- Ba2V3O9 (barium vanadium oxide) (space group P21), +1.5% uniaxial deformation along [001]: DFT-r2SCAN lowest optical phonon at the zone centre (negative if imaginary) 48.45 cm⁻¹
- LaCoP (lanthanum cobalt phosphide) (space group I41md), (001) plane strained biaxially by +0.8%: PET-OMat-S (machine-learned potential) lowest optical phonon at the zone centre (negative if imaginary) 82.82 cm⁻¹